compound, space group, functional, electron-phonon mass enhancement parameter λ at the r2SCAN level
rhombohedral InRhRuTi, #166, linear response in r²SCAN, 0.05
rhombohedral PoSnTh₂, #166, linear response in r²SCAN, 0.30
Sn4P3S, Pm-3m, linear response in r²SCAN, 0.82
monoclinic AuRhTh₂, #11, linear response in r²SCAN, 0.48
rhombohedral Al₅H₂Si₃Sr₅, #160, linear response in r²SCAN, 0.49
tetragonal RhSi₃Y, #107, linear response in r²SCAN, 0.49
rhombohedral MoTc₃Zr₂, #166, linear response in r²SCAN, 0.91
trigonal Os₂TcZr₃, #164, linear response in r²SCAN, 0.12
orthorhombic AlHgZr₃, #65, linear response in r²SCAN, 0.50
orthorhombic AlAuSr, #62, linear response in r²SCAN, 0.34
Li2IrN, Immm, linear response in r²SCAN, 0.38
1T-RhTe₂, -, linear response in r²SCAN, 0.86